rVV10 predicts that P replacing S (site 2 of 4) in Hf2S2SeTe (space group P1) (site fraction 1/8) (remark: doubtful: it relaxed to a cell whose proportions differ from the given one's by over 8%) has a substitution energy of 2.19 eV.

r2SCAN+rVV10 gives P replacing Ga (site 2 of 2) in beta-Ga2Se3 (site fraction 1/12) (remark: doubtful: it includes the strain energy of another functional's geometry) a substitution energy of 2.68 eV.

DFT-PBEsol gives Sb replacing In in zinc blende InAs (site fraction 1/16) (remark: doubtful) a substitution energy of 1.64 eV.

DFT-r2SCAN predicts that Si substituting for Ga in Ag2GaAlO4 (space group I-4) (1 in 4) has a substitution energy of -2.71 eV.

DFT-PBEsol gives Ag replacing Cu in stannite-type Cu2CdSnTe4 (site fraction 1/8) a substitution energy of 0.08 eV.

MACE-MPA-0 (machine-learned potential) predicts that Ga replacing Si (next to 10 Ni) in CoNi7Si2Ge2 (space group Pm) (site fraction 1/4) has a substitution energy of 0.59 eV.

DFT-PBEsol gives P replacing C (site 1 of 3) in Si4C3Ge (space group Pmn2_1) (site fraction 1/12) a substitution energy of 1.38 eV.

DFT-HSE06 gives Pt replacing Bi (6-fold site) in pilsenite (Bi4Te3) (site fraction 1/16) a substitution energy of 0.82 eV.

DFT-r2SCAN gives Cr replacing Ni (site 2 of 2) in alpha-NiMoO4 (site fraction 1/4) a substitution energy of -1.65 eV.

DFT-r2SCAN predicts that Eu substituting for Sr in SrCa3Mg (space group Pm-3m) (1 in 6) (remark: doubtful: it includes the strain energy of another functional's geometry) has a substitution energy of -0.19 eV.

SG4 gives Au substituting for Mg in MgSn2 (space group P-62m) (1 in 12) (remark: doubtful) a substitution energy of -0.17 eV.

DFT-PBEsol gives Sr replacing La in double perovskite MgLa2GeO6 (site fraction 1/6) a substitution energy of 3.52 eV.

mBEEF gives Ru substituting for Mo in A15 Mo3Al (space group Pm-3n) (1 in 24) (remark: doubtful: it includes the strain energy of another functional's geometry) a substitution energy of 0.01 eV.

DFT-HSE06 gives Ge replacing P (site 2 of 4) in Ga6AlP4As3 (space group Imm2) (site fraction 1/8) a substitution energy of 1.87 eV.

r2SCAN-L predicts that Y substituting for Ti in L12 TiPt3 (space group Pm-3m) (1 in 8) (remark: doubtful: it includes the strain energy of another functional's geometry) has a substitution energy of -0.93 eV.

DFT-HSE06 gives I substituting for Te (12-fold site) in Pd20Te7 (space group R-3) (1 in 14) a substitution energy of 1.53 eV.

PBEsol+D3(BJ) predicts that In replacing Cu in chalcopyrite CuAlSe2 (site fraction 1/10) (remark: doubtful: it includes the strain energy of another functional's geometry) has a substitution energy of 1.33 eV.

DFT-HSE06 predicts that Bi replacing Pb (site 2 of 2) in Pb4CdTe5 (space group C2/m) (site fraction 1/12) (remark: doubtful: it includes the strain energy of another functional's geometry) has a substitution energy of 0.99 eV.

PET-MAD-S 1.6 (machine-learned potential) gives As substituting for Ge (site 7 of 7) in Pt5Ni3Ge7Si (space group Pm) (1 in 21) a substitution energy of 0.23 eV.

DFT-HSE06 gives Li substituting for Ti in tetragonal SrTiO3 (space group I4/mcm) (1 in 8) a substitution energy of 12.40 eV.

DFT-PBEsol predicts that Ce substituting for Zr in cubic BaZrO3 (space group Pm-3m) (1 in 7) has a substitution energy of 1.27 eV.

DFT-PBEsol gives Ag replacing Sn in kesterite-type Cu2ZnSnS4 (site fraction 1/4) a substitution energy of 1.67 eV.

DFT (LDA) gives Bi substituting for Te in CsLaTe2 (space group R-3m) (1 in 14) (remark: doubtful: it includes the strain energy of another functional's geometry) a substitution energy of 2.60 eV.

DFT-PBEsol predicts that Au replacing Rh (site 1 of 2) in Ca2Rh4NiB4 (space group Fmmm) (site fraction 1/12) has a substitution energy of 1.58 eV.